DFT results

orthorhombic Na2NiO2 (Immm), -1.5% (100) biaxial strain by MACE-MPA-0 (machine-learned potential) => energy relative to the unstrained cell 2.364 meV/atom, mean in-plane stress, positive in tension -1.915 GPa
triclinic Mg4O8SnTi (P-1), -0.5% (001) biaxial strain by GGA-PBEsol => energy relative to the unstrained cell 0.587 meV/atom, mean in-plane stress, positive in tension -1.304 GPa
chalcopyrite cadmium tin diarsenide, ε_[100] = +1%, uniaxial by r²SCAN => energy relative to the unstrained cell 0.360 meV/atom, uniaxial stress, positive in tension 0.462 GPa
chalcopyrite AISe (I-42d), ε_[001] = +1.6%, uniaxial by GGA-PBEsol => energy relative to the unstrained cell 0.490 meV/atom, uniaxial stress, positive in tension 0.395 GPa